With r2SCAN, we obtain for ordered LiCd0.75Zn0.25P (Pmn2_1) an E_f of -0.52 eV/atom.

With PBEsol, from the optical spectrum, we obtain for YNiSi (I4_1md) (wavelength: 633, thickness: 10) an intraband plasma frequency of 4.04 eV.

Calculations on ScRu2Zn (Fm-3m) with PBEsol yield a volume per atom of 14.4 Å³ per atom.

With r2SCAN, we obtain for RuOs3Si4 (R3) a magnetization M of 0.00 μB per atom.

With r2SCAN, we obtain for Nb4Mo11 (I4/m) a volume per atom of 16.2 Å³ per atom.

With r²SCAN+rVV10, we obtain for Y2Tl (P63/mmc) a density of 7.58 g/cc, an energy relative to competing phases of 25 meV per atom, a crystal binding energy relative to isolated atoms of 4.10 eV/atom and a DOS(EF) of 0.79 per eV per atom.

Calculations on KSc2F7 (Cmmm) with HSE06 yield an E_f of -3.95 eV/atom.

With r2SCAN, we obtain for BaPbW2O8 (I-4) a density of 7.30 g/cc, an energy relative to competing phases of 6 meV per atom and a crystal binding energy relative to isolated atoms of 6.10 eV/atom.